With r²SCAN+U, we obtain for Ba2YFeO5 (P2_1/c, No. 14) a Ba 5p PDOS per atom integrated over occupied states of 5.9, a barycentre of the filled part of the Ba 5p band referenced to the valence band edge Ev of -11.10 eV, an Y 4d PDOS per atom integrated over occupied states of 1.3, a barycentre of the filled part of the Y 4d band referenced to the valence band edge Ev of -2.28 eV, a Fe 3d PDOS per atom integrated over occupied states of 5.8 and a barycentre of the filled part of the Fe 3d band referenced to the valence band edge Ev of -4.84 eV.